## amorphous SiO2 with 4.1 OH per nm², gain peak (mostly the symmetric C-H stretch of CH2 bonded to two C) in the infrared difference spectrum (after less before, reacting groups only, field normal to the surface, 20 cm-1 line width) of the step O-H* + O-Si(nPr)Cl2* → (O)2Si(nPr)Cl* + HCl (earlier: Si(nPr)Cl3 binds at O-H and loses Cl as HCl), 1.5 nm² cell
r2SCAN+rVV10 results
remark: not checked against measurements; one small patch, and a learned potential made the glass; the product may have lower forms
IR intensity gain per cell, expressed as a single line of equal peak height: 24 km/mol

## rutile GeO2 (P42/mnm), As on Ge's site next to As on Ge's site, charge +1, spin 1/2, about C2v symmetry, nucleus: As with 6 O at 1.81 to 1.87 Å, part of the defect, 2.95 Å from the atom with the most spin
PBEsol on HSE06 geometries results
remark: this charge is never the stable one; the isotropic part lacks core polarization; in a test radical the isotropic part was over 25% off the all-electron value
⁷⁵As isotropic hyperfine coupling constant a_iso: 551 MHz
b(⁷⁵As) (anisotropic hf term, A∥ = a + 2b): 0.49 MHz

## Si_C substitutional defect near the nitrided SiO₂/4H-SiC(112̄0) interface, 5.3 Å past interface 2 into 4H-SiC, position bonded to 4 silicon atoms
HSE06 results
remark: one site in one model; one charge is only metastable; this method missed its lab check
ε(+2/+1) − E_VBM, 4H-SiC: -0.21 eV
+2/+1 transition level below the CBM of 4H-SiC: 3.35 eV
(+2/+1) charge transition level above the a-SiO₂ VBM: 2.38 eV
CTL (+2/+1) depth below the a-SiO₂ CBM: 5.09 eV

## cubic scandia, point defect Coᵢ, Δμ_i = 0 for all elements, relative to the elemental phases
rev-vdW-DF2 with HSE06 band edges results
remark: a lower state may be missing; not checked against measurements
defect formation enthalpy with the Fermi energy at midgap: 2.75 eV
q minimizing the formation energy E_f(q) at E_F = E_g/2 above the VBM: 1 e

## initially unpassivated gold (111) surface with fluorine adsorbed to an areal density of 13.7 atoms/nm², 0.87 nm² supercell
r2SCAN+rVV10 results
remark: a rebuilt layer, which a real surface needn't reach
⟨q_Bader⟩ before modification, lifted surface Au bonded to 4 added F: -0.04 e
⟨q_Bader⟩ after modification, lifted surface Au bonded to 4 added F: 1.50 e
mean length before the modification step of the back bonds to gold that remain intact, at a lifted surface gold atom bonded to 4 of the added fluorine atoms: 2.899 Å
post-modification mean bond distance of intact back bonds to Au for lifted surface Au coordinated by 4 added F: 3.426 Å

## a-In-Zn-O (cation ratio In:Zn = 1:2), In atom (bonded to 6 O; 2.86 Å from the defect) at interstitial H (charge -1; as H on metal; nearest metals In at 1.8 Å, Zn at 1.9 Å, Zn at 2.1 Å, In at 2.9 Å and In at 2.9 Å)
r²SCAN results
remark: not checked against measurements; a learned potential made the glass; usually not the lowest form at this charge; without the cell's charged background, about 0.2 eV higher per unit of positive charge; with the core hole its sign may differ
In 1s XPS binding energy shift (initial-state approximation) referenced to the mean of all In sites in the defect-free film: -0.37 eV
initial-state In 1s core-level binding energy shift relative to the same atom in the defect-free structure: 0.05 eV

## zirconium disilicide (Cmcm, #63), vacancy-mediated Sn diffusion, substitutional on the Si site, bound to V_Si, lattice parameters c < a < b, chemical-potential bounds set by elemental phases or spontaneous vacancies, no competing compounds
PBEsol on r2SCAN geometries results
remark: the same calculation in r2SCAN missed its lab check; diffusion in real samples may be far faster
Zr-rich activation energy for diffusion via equilibrium vacancies: 0.94 eV
Si-rich activation energy for diffusion via equilibrium vacancies: 2.08 eV

## germanium, P_Ge–As_Ge complex, total magnetization (μB): 1 for q = +1, 0 for q = 0, metastable minimum for q = 0
DD-r2SCAN results
remark: the pair isn't bound at some charges; such values missed their lab check
reorganisation energy λ for q = +1, starting at the q = 0 equilibrium geometry: 0.15 eV
HR factor, q = +1, starting at the q = 0 geometry: 9.6
effective harmonic phonon energy of the q = +1 potential energy curve in the +1/0 configuration coordinate diagram: 16 meV
reorganisation energy λ for q = 0, starting at the q = +1 equilibrium geometry: 0.11 eV
HR factor, q = 0, starting at the q = +1 geometry: 8.3
effective harmonic phonon energy of the q = 0 potential energy curve in the +1/0 configuration coordinate diagram: 14 meV

## a-Ga-Zn-O (cation ratio Ga:Zn = 1:5), O atom (bonded to 2 Ga and 1 Zn; 2.70 Å from the defect) at an O vacancy holding one H (charge +1; as H on metal; the missing O was bonded to 2 Ga and 1 Zn; nearest metals Ga at 1.9 Å, Ga at 2.0 Å, Zn at 2.6 Å, Zn at 3.0 Å and Zn at 3.4 Å)
r²SCAN results
remark: such values missed their lab check; a learned potential made the glass
NQCC C_Q for ¹⁷O: 4.97 MHz
asymmetry parameter of the nuclear quadrupole interaction: 0.72

## bixbyite In2O3 (Ia-3), N on O's site next to Ti on In's site, charge +1, spin 1/2, on the In site with 6 O at a mean 2.19 Å, about C1 symmetry, nucleus: O with 3 In at 2.12 to 2.25 Å and 1 Ti at 2.14 Å, 2.58 Å from the atom with the most spin
HSE06 results
remark: this charge is never the stable one
¹⁷O Fermi contact term: -32.6 MHz
¹⁷O dipolar hyperfine coupling T (A∥ = a_iso + 2T): -15.9 MHz
¹⁷O quadrupole coupling constant: -2.07 MHz
nuclear quadrupole coupling asymmetry η: 0.12
local spin population from Voronoi analysis: 0.093 electrons
s-orbital spin population in the atom's PAW sphere: 0.005 electrons

## CO₂ adsorbed on Al/Cu-terminated η2-CuAl(001) (axes b < c < a)
optB88-vdW//rev-vdW-DF2 results
remark: the same calculation in rev-vdW-DF2 missed its lab check
adsorption energy (negative values indicate binding): -1.72 eV
formation energy relative to H₂O(g), CH₄(g) and H₂(g): 0.16 eV

## orthorhombic-phase (100) Hf₀.₅Zr₀.₅O₂ on top of a-SiO₂, O atom (bonded to 2 Si at 1.60 to 1.67 Å with an angle of 119°; 4.6 Å from the defect's centre; 1.8 Å into the amorphous SiO2 from the interface) at an O vacancy with 2 La in place of Hf and Zr beside it (charge 0; 0.8 Å into the orthorhombic Hf0.5Zr0.5O2 from the interface) in a stack
PBEsol ΔSCF on HSE06 geometries results
remark: atoms' shifts narrowly missed their lab check; one small model of the interface; the alloy is an ordered stand-in; includes a wider rearrangement of the stack; atoms move off their sites
O 1s chemical shift relative to the same atom in the absence of the defect: 2.24 eV
O 1s binding-energy shift excluding final-state screening, vs. the same atom with no defect: 1.63 eV
final-state component of the O 1s CLS vs. the same atom in the defect-free cell: 0.61 eV

## zinc-blende CdTe (F-43m), Se on Te's site, with the pure elements as reservoirs
HSE06 results
remark: not checked against measurements
defect formation enthalpy with the Fermi energy at midgap: -0.32 eV
q minimizing the formation energy E_f(q) at E_F = E_g/2 above the VBM: 0.00 e
formation energy E_f of the defect with charge 0 for a Fermi level at the top of the valence band: -0.32 eV

## tetragonal ZrO₂:Mg,Mo (P42/nmc, 6.25% Mg and 6.25% Mo relative to all cations), zero external stress, random alloy modelled by one Zr₂₈Mg₂Mo₂O₆₄ SQS
HSE06 results
remark: the same calculation in r2SCAN+rVV10 missed its lab check; the tetragonal cell is distorted, and is tetragonal only on average; the cell is held, and may deform if free
average clamped static dielectric constant: 38.8
lowest eigenvalue of the clamped static dielectric tensor: 22.0
intermediate principal clamped static permittivity ε^S: 39.8
ε_max^S (static, largest principal value): 54.7

## beta-silicon nitride (P6₃/m, #176), Vac_N–C_Si complex, 3-fold Si-coordinated N site, mean distance 1.74 Å, total magnetic moment 1 μB for q = -2 and 0 μB for q = -3, metastable configuration for q = -2
DD-r2SCAN results
remark: it has rearranged away from the named sites; the same atoms are lower as another defect; such barriers missed their lab check, and real ones can be far lower
classical thermal barrier for electron capture from the 1D configuration-coordinate model, starting charge state -2: 1.27 eV
Marcus-theory energy barrier to electron capture, initial charge -2: 0.34 eV
Marcus-theory energy barrier to hole capture, initial charge -3: 2.03 eV

## molybdenum disilicide, [11̄1] step on the (110) surface, C11b, (1×1), step height one layer
r2SCAN+rVV10 on rescaled PBEsol geometries results
remark: not checked against measurements; not resolved from the numerical error
step-step repulsion strength A (energy per length A/w² at step spacing w): 156 meV Å

## GaAl₃P₄ (P4̄3m, #215), point defect Sc_Al, alloy with an ordered atomic arrangement
DD-RSH-CAM results
only stable charge state: 0.00 e

## wurtzite Al₀.₆₇Sc₀.₃₃N(0001) thin-film capacitor with its top and bottom Mo(110) electrodes shorted together, 8 cation planes thick, ordered alloy with zigzag chains of the rarer cation, at +2% biaxial strain, bcc Mo strained to fit the film, abrupt single-domain model
TASK on r2SCAN+rVV10 geometries results
remark: not checked against measurements; the electrode is strained by up to 5.7%
electric field in the film perpendicular to the interfaces (positive in the polarisation direction): 1.6 MV/cm

## AlAs (F-43m), in uniaxial strain normal to (110), lateral lattice held
RPBE results
remark: not checked against measurements
theoretical strength σ_th without Poisson contraction (uniaxial strain, first Cauchy stress peak): 13.9 GPa
ε_eng at peak tensile stress: 27 %

## 2H-WSe₂ (space group P63/mmc) with O replacing 2.08% of the Se atoms (6.7×10²⁰ cm⁻³), bulk layered compound, periodic impurities in the neutral charge state, lattice vectors from r2SCAN+rVV10 before doping, SOC off
HSE06 on r2SCAN+rVV10 geometries results
remark: not checked against measurements
dopant-induced shift of the lowest CBM sublevel: 0.024 eV
lowest-sublevel spectral weight of the split conduction band minimum (CBM): 72 %
energy of the second-lowest split conduction-band-edge level in the doped crystal relative to the undoped edge: 0.076 eV
fraction of conduction-band-edge spectral weight in the second lowest of the split levels: 12 %
doping-induced shift of the third-lowest sublevel of the split conduction band edge: 0.150 eV
spectral weight of the third-lowest level into which the conduction band edge splits: 13 %

## clean rutile-TiO₂(110) slab, surface Ti atom (bonded to 4 O, and to 2 F of the adsorbate; 1.2 Å below the adsorbate-free surface's top heavy atom; Ti-O 1.82 to 2.00 Å, Ti-adsorbate F 1.87 to 2.13 Å) beside reacted MoF6 (split into F4MoO (with O from the slab, on O and Ti) and 2 × F (on Ti)), areal coverage of 0.87 per square nanometer
r2SCAN ΔSCF on r2SCAN+rVV10 geometries results
remark: its lab check passed, but had no case like this; other products may be lower; less sure for a transition metal in a compound
Ti 2p3/2 BE shift from the substrate line (initial-state part only): 0.34 eV

## cuprite (copper(I) oxide), K hopping between interstitial positions, path: the lowest for long-range travel, charge +1
PBEsol results
remark: not checked against measurements
migration energy: 0.23 eV

## amorphous In-Zn oxide (In:Zn = 1:5), 12 non-hydroxyl O atoms (those within 4 Å of the defect) at interstitial H (charge +1; as a hydroxyl; nearest metals In at 2.5 Å, Zn at 2.5 Å, Zn at 2.6 Å, Zn at 2.8 Å and Zn at 2.8 Å)
r²SCAN results
remark: not checked against measurements; a learned potential made the glass; includes a lasting rearrangement of the glass; without the cell's charged background, about 0.2 eV higher per unit of positive charge
mean initial-state O 1s core-level shift (CLS) in binding energy vs. the same atoms without the defect: 0.26 eV

## amorphous 1:3:6 indium-gallium-zinc oxide, O atom (neighbours Zn at 1.90 Å (which has 4 O), Zn at 1.92 Å (4 O), Zn at 1.96 Å (4 O), Zn at 2.34 Å (4 O); 2.35 Å from the defect) at an O vacancy (charge 0; the missing O was bonded to 1 Ga and 3 Zn; nearest metals Zn at 1.5 Å, Ga at 1.6 Å, Zn at 2.0 Å, Zn at 2.7 Å and Zn at 3.5 Å), 1 eV smearing, energy calibration from the experimental ZnO peak position
r2SCAN with half a core hole results
remark: such values missed their lab check; a learned potential made the glass
O K-edge absorption onset at a cross section of 0.25 Mb: 531.35 eV
intensity-weighted mean energy of the O K-edge absorption (528–548 eV): 538.71 eV
O K-edge XAS peak position (1st of 3 peaks): 533.6 eV
position of the 2nd of 3 oxygen K-edge absorption peaks: 536.7 eV
energy of the 3rd of 3 peaks in the O K-edge XAS spectrum: 544.9 eV